Task: estimate the r2SCAN+rVV10//rev-vdW-DF2 result for the reaction Mo((CH3)3CN)2Cl2* → Mo((CH3)3CN)Cl2* + (CH3)3CN* on Mo(110) precovered with 2.3 (CH3)3CN per nm² (1.75 nm² cell) (remark: the same calculation in rev-vdW-DF2 missed its lab check on clean surfaces' barriers; the barrier may be too high, as the path starts above the reactants' lowest state).
Answer: Ea,app (from the gas-phase reactant) -2.59 eV and transition-state energy relative to that on the clean surface, both referenced to the gas phase 3.06 eV